Al2PSb(11-20) surface (R3m), thickness t = 8.2 Å
functional: HSE
electron affinity χ: 4.1 eV

tantalum niobium phosphide (Ta3NbP4) (Imm2)
functional: PET-OMat-S (machine-learned potential)
volume: 16 A^3/atom